Crystal, Case, Functional, Remark, Number of conduction electrons per impurity atom, Calculated host bandgap before doping [eV]
"AlP:Te (F-43m, N_Te = 3.8×10²⁰ cm⁻³, 1.56% of P sites)", "regularly spaced neutral dopants, constrained to the pristine r2SCAN cell, no SO coupling", HSE06 on r2SCAN geometries, not checked against measurements, 1, 2.286